First-principles data

1. Ga5Ba (space group No. 191): MACE-MPA-0 (machine-learned potential) (remark: without LO-TO splitting) highest Γ-point phonon frequency 145 cm-1
2. Zn2BeSSe2 (space group No. 44): DFT-PBEsol (remark: without LO-TO splitting) highest Γ-point phonon frequency 525 cm-1
3. RhPdGa (space group I4mm): DFT-PBEsol (remark: without LO-TO splitting) highest Γ-point phonon frequency 228 cm-1
4. Mg2SeI2 (space group No. 166): MACE-MPA-0+D3(BJ) (machine-learned potential) (remark: without LO-TO splitting) highest Γ-point phonon frequency 325 cm-1